Task: estimate the r2SCAN-D4//PBE0-D3(BJ) result for the gas-phase reaction Sc(MeCp)3 + NH3 → Sc(MeCp)2(NH2) + MeCpH (remark: not checked against measurements).
Answer: ΔrH(298 K) 9.9 kJ mol⁻¹